{"compound": "Cr2Mn2Fe2GeSi", "space_group": "P-4m2", "method": "r²SCAN", "product of resistivity and electron mean free path along the least favourable axis [×10⁻¹⁶ Ω m²]": 26.1, "transport spin polarisation [%]": -41}